First-principles data

L12 Pd3Sn in Pm-3m, Au substituting for Sn, 12.5% Au by r²SCAN+rVV10 (remark: doubtful) => net magnetic moment of the simulation cell (spin only) 0.481 Bohr magnetons, largest on-site spin moment 0.023 Bohr magnetons
HfTi6Sn4 in R-3m by DFT-r2SCAN => calculated band gap 0.00 eV
tetragonal RhPd₈ in I4/mmm, no. 139, (110)-oriented surface, slab thickness = 11.6 Å by r²SCAN+SOC => density of states within about 0.2 eV of the Fermi energy 2.029 states/eV per atom
orthorhombic Ba₂Ag₄Bi₃Sb in C222, no. 21, lead-on-bismuth substitution (5-fold site), sublattice concentration 1/9 by DFT (LDA) => density of states within about 0.4 eV of the Fermi energy 0.367 states/eV per atom
orthorhombic ScPtGa in Pnma, no. 62, (010)-oriented surface, slab thickness = 4.3 Å by DFT-PBEsol => density of states within about 0.2 eV of the Fermi energy 0.744 states/eV per atom
Sn2Mo2S7Te in Cm, Se substituting for S (site 4 of 5), 1 in 28 by DFT-HSE06 => density of states within about 0.4 eV of the Fermi energy 0.243 states/eV per atom
orthorhombic ZrGeSeTe₃ in Cmc2₁, no. 36, sheet, layer count 2 by DFT (LDA) => calculated minimum direct band gap 0.801 eV
MoCo₂Pt, (100) film, approximately 7 Å thick by DFT-PBEsol => net magnetization 0.42 μB per atom
monoclinic Pd₂Te₂SeS in P2₁, no. 4, neutral sulfur antisite on the tellurium site (site 1 of 2), 24-site supercell, all Δμ = 0 relative to the elemental phases by DFT-HSE06 (remark: doubtful: it includes the strain energy of another functional's geometry) => E_f -0.25 eV
trigonal Y₂HfN₃ in P-3m1, no. 164, neutral carbon in an interstitial position, 24 atoms/cell by DFT-HSE06 => density of states within about 0.4 eV of the Fermi energy 0.134 states/eV per atom
monoclinic TaO₂ in P2₁/c, no. 14, (010)-oriented surface, slab thickness = 9.6 Å by r²SCAN+D3(BJ)-ATM => ionization energy 4.66 eV
SnGe14C in P3m1, neutral Sn vacancy, 64-atom cell, from the pure elements by DFT (LDA) (remark: doubtful: it includes the strain energy of another functional's geometry) => E_f 2.04 eV
orthorhombic HgSe in Pnma, no. 62, sheet, layer number N = 1 by HLE16 => ionization energy 6.78 eV [measured: HgSe (F-43m): ionisation energy = 5.8 eV (photoelectric threshold)]
tetragonal Ti₄FeRh in P4/mmm, no. 123, (101)-oriented surface, slab thickness = 5.7 Å by DFT-HSE06 (remark: doubtful: it includes the strain energy of another functional's geometry) => surface energy σ 2.61 J/m2
rock-salt AgCl, (001)-oriented surface, slab thickness = 10.9 Å by TPSS => calculated minimum direct band gap 2.317 eV [measured: bulk AgCl (Fm-3m): smallest direct gap = 5.15 eV]
tetragonal Sr₂NbO₄ in I4/mmm, no. 139, (100)-oriented surface, slab thickness = 8.0 Å by HSEsol => calculated band gap 0.00 eV